| Crystal | Symmetry | Case | Functional | Remark | Result |
|---|---|---|---|---|---|
| cubic CoSi2 | Fm-3m, cubic | Be in solid solution, element-rich limits at μi = μi(pure element) or where a vacancy formation energy reaches zero, other compounds neglected | PBEsol on r2SCAN geometries | the same calculation in r2SCAN missed its lab check; this route is in doubt | equilibrium activation energy of diffusion by Si vacancies, from its most stable site (Co-rich) 3.20 eV; equilibrium activation energy of diffusion by Si vacancies, from its most stable site (Si-rich) 5.51 eV |
| IrSi | Pnma | dissolved Au, rich limits set by the pure elements or spontaneous vacancies, ignoring other compounds | PBEsol on r2SCAN geometries | the same calculation in r2SCAN missed its lab check | equilibrium activation energy of diffusion by Si vacancies, from its most stable site (Ir-rich) 3.64 eV; equilibrium activation energy of diffusion by Si vacancies, from its most stable site (Si-rich) 8.01 eV |